formula & symmetry & method & result \\
\hline
Cs3Sb4 & Cmcm, No. 63 & r2SCAN meta-GGA & magnetic moment per atom 0.0 μB/atom \\
PdHf8Ge4Te8 & P3m1, No. 156 & r2SCAN meta-GGA & E_f -0.8 eV/atom \\
YScGa3 & Cmcm, No. 63 & r2SCAN meta-GGA & density 5.54 g/cc; energy relative to competing phases 9 meV atom⁻¹; E_coh per atom 4.06 eV/atom; N(E_F) 0.44 per eV per atom \\
In2GaAlAs4 & R3m, No. 160 & DD-r2SCANH with spin-orbit coupling & theoretical band gap 0.7 eV \\